## CsRbV2P4 in F-43m
HSE06 hybrid DFT results
electronic density of states near the Fermi level (within about 0.2 eV): 0.354 states/eV per atom

## Li7P in Fm-3m
LDA (VWN) results
electronic density of states near the Fermi level (within about 0.2 eV): 0.401 states/eV per atom

## WV2 in Fd-3m
mBEEF results
electronic density of states near the Fermi level (within about 0.2 eV): 0.518 states/eV per atom

## Ti3Cu in I4/mmm
DFT (PBEsol) results
electronic density of states near the Fermi level (within about 0.2 eV): 1.450 states/eV per atom
⟨vF⟩: 1.863 10⁵ m/s
polarization-averaged intraband plasma energy: 3.710 eV
intraband plasma frequency ωp (E ∥ ab): 3.942 eV
unscreened plasma frequency along c: 3.196 eV
product of resistivity and electron mean free path, averaged over directions: 8.994 10⁻¹⁶ Ω m²

## LaCo2PbSi in I4mm
r2SCAN+rVV10 results
electronic density of states near the Fermi level (within about 0.2 eV): 0.595 states/eV per atom

## SrAuCuGe2 in I-4m2, (001) plane strained biaxially by +2.25%, remaining dimensions unchanged
DFT-LDA results
electronic density of states near the Fermi level (within about 0.2 eV): 0.316 states/eV per atom
elastic strain energy: 9.956 meV per atom
mean in-plane stress (negative in compression): 3.898 GPa

## NiPtAs2 in P-3m1
r2SCAN-L results
electronic density of states near the Fermi level (within about 0.2 eV): 0.568 states/eV per atom
⟨vF⟩: 5.587 10⁵ m/s

## LaCoGa3 in I4mm
DFT-LDA results
electronic density of states near the Fermi level (within about 0.2 eV): 0.775 states/eV per atom